{"compound": "Au8Sn", "space_group": "I4/mmm, tetragonal", "method": "r²SCAN", "density of states within about 0.4 eV of the Fermi energy [states/eV per atom]": 0.306}